Calculated properties

Rb4Ga4Ge19 (P-43n), temperature: 300; DFT (r2SCAN); largest principal value of the r2SCAN BTE lattice thermal conductivity tensor at 300 K: 4.28 W/m-K; κL (avg., isotopically pure, 300 K, r2SCAN-BTE): 4.40 W/m-K; 4ph share of heat-carrying phonon scattering at T = 300 K in r2SCAN: 8 %; phonon mean free path at which the normalized cumulative κL reaches 0.5 (BTE with r2SCAN, T = 300 K): 106.5 nm; lattice thermal conductivity along the a axis at 300 K from the Boltzmann transport equation with r2SCAN: 4.28 W/m-K; κ_lat,b (300 K, BTE, r2SCAN): 4.28 W/m-K